Computed values

MnV2O5 in P-1, no. 2; r²SCAN+U; energy of formation -2.37 eV per atom
Cs5GdO4 in I-4, no. 82; DFT-PBE; energy of formation -1.59 eV per atom
CsFe2F6 in Imma, no. 74; DFT-HSE06; energy of formation -2.77 eV per atom
Na3VCl6 in P21/c; DFT-r2SCAN; energy of formation -1.90 eV per atom
RaCl2 in P-3m1, no. 164; DFT-PBE; energy of formation -2.45 eV per atom
Os2B in P63/mmc, no. 194, NM calculation; DFT-r2SCAN; energy of formation -0.12 eV per atom
Fe2P-type Ni2P; DFT-PBE; energy of formation -0.49 eV per atom [experiment: formation enthalpy = -44 kcal/mol, or -0.636 eV/atom (298 K)]
monoclinic ScOF in P21/c; r²SCAN+rVV10; energy of formation -4.13 eV per atom